DFT results

| compound | space group | functional | pressure coefficient of the band gap dE_g/dP [meV/GPa] | calculated hydrostatic deformation potential of the gap (dE_g/dlnV) [eV] | calculated slope of the minimum direct gap vs. ln(V/V0) [eV] | logarithmic volume derivative of the magnetic moment | bulk modulus under hydrostatic loading [GPa] |
|---|---|---|---|---|---|---|---|
| SrTi4O8 | P-1 | r2SCAN+U | -37.3 | 2.89 | 2.47 | 0.23 | 77.5 |